At the PBEsol level, the (100) Ti3Co surface [No. 44] (8.6 Å slab) shows an average nearest-neighbor distance ⟨d_NN⟩ of 2.333 angstrom, a film thickness measured between the outermost atomic centers of 7.154 angstrom and a shortest nearest-neighbor distance of 2.267 angstrom.
At the PBEsol level, the (100) SrLaGe4 surface [No. 119] (4.5 Å slab) shows an average nearest-neighbor distance ⟨d_NN⟩ of 2.661 angstrom, a film thickness measured between the outermost atomic centers of 2.897 angstrom and a shortest nearest-neighbor distance of 2.483 angstrom.